compound	space group	functional	remark	result
Sr<sub>3</sub>In<sub>2</sub>As<sub>4</sub>	Pnnm	r2SCAN+rVV10	-	elastic constant (C44) 44.8 GPa; elastic constant (C55) 33.8 GPa; elastic constant (C66) 23.6 GPa
Ca<sub>5</sub>Ga<sub>2</sub>Al<sub>3</sub>Sn	P-6m2	r²SCAN	-	elastic constant (C11) 89.5 GPa; elastic constant (C12) 27.6 GPa; elastic constant (C13) 25.1 GPa; elastic constant (C33) 93.0 GPa; elastic constant (C44) 28.0 GPa
SrPtIn	Pnma	r²SCAN	-	elastic constant (C11) 102 GPa; elastic constant (C12) 52.3 GPa; elastic constant (C13) 48.5 GPa; elastic constant (C22) 98.0 GPa; elastic constant (C23) 64.5 GPa; elastic constant (C33) 106 GPa
Zr<sub>4</sub>PdPt<sub>3</sub>	Pm	r²SCAN	-	elastic constant (C44) 69.9 GPa; elastic constant (C55) 30.8 GPa; elastic constant (C66) 77.8 GPa; elastic constant (C15) 0.0 GPa; elastic constant (C25) -0.4 GPa; elastic constant (C35) -1.4 GPa
MgAu<sub>6</sub>Bi	P4/mmm	r²SCAN	elastically unstable	elastic constant (C11) 134 GPa; elastic constant (C12) 117 GPa; elastic constant (C13) 96.1 GPa; elastic constant (C33) 110 GPa; elastic constant (C44) -11.4 GPa; elastic constant (C66) 28.5 GPa
Ta<sub>2</sub>VC<sub>2</sub>	C2/m	r²SCAN	-	elastic constant (C46) -12.6 GPa
Ag2HgSnTeSe3	Cm	r2SCAN+rVV10	-	elastic constant (C44) 17.6 GPa; elastic constant (C55) 15.9 GPa; elastic constant (C66) 6.1 GPa; elastic constant (C15) 3.3 GPa; elastic constant (C25) 3.7 GPa; elastic constant (C35) 3.6 GPa
Y<sub>3</sub>RuSi<sub>3</sub>	C2/m	r²SCAN	-	elastic constant (C44) 78.9 GPa; elastic constant (C55) 59.0 GPa; elastic constant (C66) 78.6 GPa; elastic constant (C15) -9.7 GPa; elastic constant (C25) 1.1 GPa; elastic constant (C35) 6.5 GPa
ordered Sr<sub>0.5</sub>Ca<sub>0.5</sub>N<sub>2</sub>	C2	r²SCAN	-	elastic constant (C46) 12.0 GPa
Ba<sub>3</sub>MgSi<sub>2</sub>O<sub>8</sub>	P-3	r²SCAN	-	elastic constant (C15) 2.6 GPa
YZr<sub>2</sub>Cu<sub>6</sub>	P6/mmm	r²SCAN	-	elastic constant (C11) 190 GPa; elastic constant (C12) 115 GPa; elastic constant (C13) 85.0 GPa; elastic constant (C33) 112 GPa; elastic constant (C44) 35.2 GPa
Sr2Sc2O5	P4/mmm	r²SCAN	-	elastic constant (C11) 181 GPa; elastic constant (C12) 171 GPa; elastic constant (C13) 66.0 GPa; elastic constant (C33) 169 GPa; elastic constant (C44) 47.3 GPa; elastic constant (C66) 107 GPa
C<sub>8</sub>H<sub>4</sub>N<sub>2</sub>	P2<sub>1</sub>/c	r2SCAN+rVV10	-	elastic constant (C46) 1.0 GPa
Ca<sub>6</sub>AuGa<sub>5</sub>	Cmmm	r²SCAN	-	elastic constant (C44) 37.5 GPa; elastic constant (C55) 43.3 GPa; elastic constant (C66) 9.7 GPa
CaY<sub>2</sub>ScAs<sub>4</sub>	P2/m	r²SCAN	-	elastic constant (C11) 121 GPa; elastic constant (C12) 42.9 GPa; elastic constant (C13) 54.8 GPa; elastic constant (C22) 123 GPa; elastic constant (C23) 56.5 GPa; elastic constant (C33) 111 GPa
ZnSnSi2O6	C2/c	r²SCAN	-	elastic constant (C46) 1.7 GPa